Simulation summary

r2SCAN run on stannite Cu2CdSnSe4, Pd-on-Sn substitution (Pd_Sn), 1 out of 4 finished: calculated gap between filled and empty levels = 0.000 eV
rev-vdW-DF2 run on sulphotsumoite (Bi3Te2S), Ni-on-Bi substitution (Ni_Bi) (next to 3 S), 1 out of 18 (remark: doubtful: the moment doesn't fit the electron count, so bands are partly filled on this k-mesh) finished: calculated gap between filled and empty levels = 0.000 eV
SOGGA run on CdZn3S2Te2 (R3m), Al substituting for Zn (next to 1 S and 3 Te), 1 in 12 finished: calculated gap between filled and empty levels = 0.000 eV
M05-2X run on SrIn2SnO6 (R3, rhombohedral), Ga-on-Sn substitution (Ga_Sn), 1 out of 4 finished: calculated gap between filled and empty levels = 3.287 eV, net spin moment of the cell = 1 μB, largest spin moment on one atom = 0.278 μB
DD-RSH-CAM run on Cd5HgS6 (P2, monoclinic), Bi-on-S substitution (Bi_S) (next to 4 Cd), 1 out of 12 finished: calculated gap between filled and empty levels = 0.000 eV
HSE06 run on phenacite-type Ge3N4, Ni-on-Ge substitution (Ni_Ge), x_Ni = 16.7% (remark: doubtful: the moment doesn't fit the electron count, so bands are partly filled on this k-mesh) finished: calculated gap between filled and empty levels = 0.000 eV, net spin moment of the cell = 2.5 μB, largest spin moment on one atom = 1.693 μB
r2SCAN+rVV10 run on VMn2Se3 (Pm, monoclinic), Fe-on-Mn substitution (Fe_Mn) (8-fold site), 1 out of 8 finished: calculated gap between filled and empty levels = 0.000 eV
HSE06 run on CrF5 (Pbcm, orthorhombic), Cl-on-F substitution (Cl_F) (site 3 of 4), 1 out of 20 finished: calculated gap between filled and empty levels = 1.986 eV, net spin moment of the cell = 4 μB, largest spin moment on one atom = 1.080 μB
HSE06 run on Cs7Fe4F15 (P21/c, monoclinic) finished: calculated gap between filled and empty levels = 3.228 eV, largest spin moment on one atom = 3.567 μB
SCAN+rVV10 run on stannite-type Cu2CoSnSe4, Hg-on-Cu substitution (Hg_Cu), 1 out of 8 finished: calculated gap between filled and empty levels = 0.000 eV
HSE06+D3(BJ) run on ordered GaTe0.375Se0.625 (P3m1, trigonal), P-on-Se substitution (P_Se) (site 5 of 5), x_P = 20% finished: calculated gap between filled and empty levels = 0.000 eV
HSE12s run on In2Ga5P3Sb4 (Cm, monoclinic) finished: calculated gap between filled and empty levels = 0.184 eV
OFR2 run on SnGe2STe2 (Pm, monoclinic), As-on-S substitution (As_S) (next to 4 Ge and 2 Sn), 1 out of 4 finished: calculated gap between filled and empty levels = 0.000 eV
LDA run on ScGeSb3Te7 (P3m1, trigonal), neutral Ge-on-Te antisite defect (Ge_Te) (site 2 of 7), supercell of 36 atoms finished: calculated gap between filled and empty levels = 0.000 eV
DD-r2SCANH run on Cd3HgZn2S6 (P3m1, trigonal), P-on-S substitution (P_S) (site 5 of 6), 1 out of 18 finished: calculated gap between filled and empty levels = 0.000 eV
DD-r2SCANH run on MgVO3 (Cmcm, orthorhombic) finished: calculated gap between filled and empty levels = 5.560 eV, largest spin moment on one atom = 0.814 μB